We ran HSE06 on H_i defect in amorphous In-Ti oxide, cation ratio In:Ti = 5:1 (155-atom sample no. 6) (remark: a learned potential made the glass; not checked against measurements; the RPA puts such levels lower in energy) and found that its position of the (+1/-1) defect level below the bottom of the conduction band (energetically most favourable site for each charge, hydride centres only at -1) is -0.99 eV and its depth of the thermodynamic transition level ε(+1/-1) below the CBM, using the most stable site for each charge is -0.52 eV. We ran DD-PBE0 on interstitial H in amorphous In-Ga-Sn-Zn oxide (In:Ga:Sn:Zn = 2:1:1:2) (mean over sites) (remark: a learned potential made the glass; not checked against measurements; some of its traps are shallow in r2SCAN, and may ionise in a larger cell) and found that its E_CBM - E(-/+) is -0.53 eV and its position of the +1/-1 charge-state transition below the conduction band bottom, once each charge state has taken any downhill hop is -0.54 eV. We ran HISS on self-trapped holes (a peroxide at charge +2) in amorphous Ga-Zn oxide (Ga:Zn = 1:5) (on atoms within a few Å of an O site at the top of the valence band, originally bonded to Ga at 1.89 Å, Zn at 2.02 Å, Zn at 2.08 Å, Zn at 2.16 Å) (remark: a learned potential made the glass; not checked against measurements, and a related check on crystals missed; a single hole may be bound too weakly; one site in one model; includes a lasting rearrangement of the glass; a lower form of another sort isn't counted) and found that its E_CBM - E(+/2+) is 0.87 eV, its donor ionization energy (0/+) is 2.79 eV, its E(+/2+) - E_VBM is 2.59 eV and its E(0/+) - E_VBM is 0.67 eV. When interstitial H in amorphous In2O3 (in cells of 150 atoms) (150-atom sample no. 5) is calculated with HSE06 (remark: a learned potential made the glass; not checked against measurements; the RPA puts such levels lower in energy), the position of the (+1/-1) defect level below the bottom of the conduction band (energetically most favourable site for each charge, hydride centres only at -1) is -1.56 eV and the depth of the thermodynamic transition level ε(+1/-1) below the CBM, using the most stable site for each charge is -1.38 eV. We ran HISS on oxygen interstitial in melt-quenched amorphous InGaZnO4 (270 K/ps) (at a site where it rests at charge 0 as a peroxide ion, with O bonded to Zn at 1.94 Å, Zn at 1.98 Å, and O bonded to Zn at 1.93 Å, In at 2.15 Å) (remark: a learned potential made the glass; not checked against measurements, and a related check on crystals missed; one site in one model; includes a lasting rearrangement of the glass) and found that its E_CBM - E(2-/0) is 1.19 eV. We ran HSE06 on oxygen vacancy (V_O) in amorphous indium gallium zinc oxide with In:Ga:Zn = 2:3:1 (mean over 10 sites with 1 In + 2 Ga around the O site) (remark: a learned potential made the glass; not checked against measurements; the RPA puts such levels lower in energy; some of its traps are shallow in r2SCAN, and may ionise in a larger cell) and found that its position of the +2/0 charge-state transition below the conduction band bottom, once each charge state has taken any downhill hop is -0.08 eV. We ran HSE06 on N_O in amorphous In-Ga-Zn-O (In:Ga:Zn = 3:1:1) (at an O site originally bonded to Zn at 1.92 Å, In at 2.06 Å, In at 2.08 Å) (remark: a learned potential made the glass; not checked against measurements, and a related check on crystals missed; the RPA puts such levels lower in energy; one site in one model; includes a lasting rearrangement of the glass) and found that its E_CBM - E(-/+) is 0.45 eV. We ran r2SCAN on interstitial O in amorphous In-Ga-Zn oxide (In:Ga:Zn = 2:1:1) (at a site where it rests at charge 0 as a peroxide ion, with O bonded to Ga at 2.05 Å, In at 2.49 Å, In at 2.60 Å, and O bonded to In at 2.15 Å, In at 2.21 Å) (remark: a learned potential made the glass; not checked against measurements, and a related check on crystals missed; a single hole may be bound too weakly; one site in one model; a lower form of another sort isn't counted) and found that its E_CBM - E(2-/-) is 1.12 eV and its E(2-/-) - E_VBM is 0.13 eV. When O_i in a-In-Ga-Zn-O (In:Ga:Zn = 2:1:2) (at a site where it rests at charge 0 as a peroxide ion, with O bonded to Ga at 2.12 Å, In at 2.23 Å, and O bonded to Ga at 1.94 Å, Zn at 1.97 Å) is calculated with r2SCAN (remark: a learned potential made the glass; not checked against measurements, and a related check on crystals missed; a single hole may be bound too weakly; one site in one model; includes a lasting rearrangement of the glass), the E_CBM - E(-/0) is 0.70 eV, the E_CBM - E(2-/-) is 0.96 eV, the acceptor ionization energy (-/0) is 0.55 eV and the E(2-/-) - E_VBM is 0.30 eV. When H_i in a-In-Sn-Zn-O (In:Sn:Zn = 1:1:1) (150-atom sample no. 1) is calculated with HSE06 (relaxed in HSE06) (remark: a learned potential made the glass; not checked against measurements; the RPA puts such levels lower in energy), the position of the (+1/-1) defect level below the bottom of the conduction band (energetically most favourable site for each charge, hydride centres only at -1) is -1.32 eV and the depth of the thermodynamic transition level ε(+1/-1) below the CBM, using the most stable site for each charge is -0.99 eV. When Pt on Mo's site in free-standing monolayer 2H-MoSe2 is calculated with rev-vdW-DF2 (remark: such values missed their lab check), the E_CBM - E(-/0) is 0.44 eV. When H_i in a-In-Ga-Sn-O (In:Ga:Sn = 4:1:1) (155-atom sample no. 5) is calculated with r2SCAN (remark: a learned potential made the glass; not checked against measurements; the RPA puts such levels lower in energy), the position of the (+1/-1) defect level below the bottom of the conduction band (energetically most favourable site for each charge, hydride centres only at -1) is -1.63 eV. We ran HISS on O_i defect in amorphous In-Ga oxide, cation ratio In:Ga = 1:1 (at a site where it rests at charge 0 as a peroxide ion, with O bonded to Ga at 1.89 Å, In at 2.21 Å, and O bonded to In at 2.15 Å, Ga at 2.27 Å, In at 2.37 Å) (remark: a learned potential made the glass; not checked against measurements, and a related check on crystals missed; one site in one model) and found that its E_CBM - E(2-/0) is 1.62 eV and its E(2-/0) - E_VBM is 1.93 eV. When H_i defect in amorphous In-Ge oxide, cation ratio In:Ge = 5:1 (155-atom sample no. 5) is calculated with r2SCAN (remark: a learned potential made the glass; not checked against measurements; the RPA puts such levels lower in energy; the trap may ionise in a larger cell), the depth of the thermodynamic transition level ε(+1/-1) below the CBM, using the most stable site for each charge is -0.85 eV. We ran DD-PBE0 on interstitial O in amorphous In-Ga oxide (In:Ga = 2:1) (at a site where it rests at charge 0 as a peroxide ion, with O bonded to Ga at 2.07 Å, In at 2.31 Å, In at 2.55 Å, and O bonded to In at 2.14 Å, In at 2.19 Å) (remark: a learned potential made the glass; not checked against measurements, and a related check on crystals missed; a single hole may be bound too weakly; one site in one model) and found that its E_CBM - E(-/0) is 0.70 eV and its acceptor ionization energy (-/0) is 2.52 eV. We ran rev-vdW-DF2 on neighbouring Mg_B + V_N pair in unsupported monolayer h-BN (remark: the conduction band edge is a weakly bound state; such values missed their lab check) and found that its donor ionization energy (0/+) is 4.77 eV and its E_CBM - E(-/0) is 0.77 eV. When a Co_i center in molybdenite (moly disulfide) in P63/mmc, #194 is calculated with DD-RSH-CAM (remark: a lower state may be missing; less sure for a partly filled d or f shell; a charge may not be stable; this method missed its lab check), the donor ionization energy (0/+) is 0.19 eV and the E_CBM - E(-/0) is 0.07 eV. When O_i in a-In-Ga-Zn-O (In:Ga:Zn = 1:3:6) (at a site where it rests at charge 0 as a peroxide ion, with O bonded to Zn at 1.96 Å, Zn at 1.98 Å, and O bonded to Zn at 2.01 Å, Zn at 2.07 Å) is calculated with r2SCAN (remark: a learned potential made the glass; not checked against measurements, and a related check on crystals missed; a single hole may be bound too weakly; one site in one model; includes a lasting rearrangement of the glass), the E_CBM - E(-/0) is 1.07 eV and the acceptor ionization energy (-/0) is 0.48 eV. We ran HSE06 on oxygen vacancy (V_O) in amorphous indium tin zinc oxide with In:Sn:Zn = 3:1:2 (mean over sites) (remark: a learned potential made the glass; not checked against measurements; the RPA puts such levels lower in energy; some of its traps are shallow in r2SCAN, and may ionise in a larger cell; leaves out sites that trap nothing; at some sites another trap is over 1 eV lower) and found that its E_CBM - E(0/2+) is -0.51 eV, its position of the +2/0 charge-state transition below the conduction band bottom, once each charge state has taken any downhill hop is -0.58 eV and its +2/0 transition level below the conduction band, with both charges kept at one site is -0.21 eV. We ran DD-PBE0 on H_O in a-InNbO (In:Nb = 5:1) (mean over sites) (remark: a learned potential made the glass; not checked against measurements; single trapped electrons weren't searched, and may be lower in hybrids; some of its traps are shallow in r2SCAN, and may ionise in a larger cell) and found that its E_CBM - E(-/+) is -0.42 eV and its position of the +1/-1 charge-state transition below the conduction band bottom, once each charge state has taken any downhill hop is -0.65 eV. When a Si_O center in ferroelectric lithium metaniobate is calculated with DD-RSH-CAM, the E_CBM - E(-/+) is 0.71 eV. We ran HSE06 on a Se_O center in rutile tin(IV) oxide (remark: an unsure finite-size correction; the host's gap may be too narrow) and found that its E_CBM - E(4+/6+) is 2.04 eV. When oxygen vacancy in amorphous Ga2O3 (mean over sites) is calculated with HSE06 (relaxed in HSE06) (remark: a learned potential made the glass; not checked against measurements; the RPA puts such levels lower in energy), the E_CBM - E(0/2+) is 0.53 eV and the position of the +2/0 charge-state transition below the conduction band bottom, once each charge state has taken any downhill hop is 0.36 eV. When H_i in a-In-Hf-Zn-O (In:Hf:Zn = 3:1:2) (145-atom sample no. 2) is calculated with HSE06 (relaxed in HSE06) (remark: a learned potential made the glass; not checked against measurements; the RPA puts such levels lower in energy), the position of the (+1/-1) defect level below the bottom of the conduction band (energetically most favourable site for each charge, hydride centres only at -1) is -0.67 eV and the depth of the thermodynamic transition level ε(+1/-1) below the CBM, using the most stable site for each charge is -0.58 eV.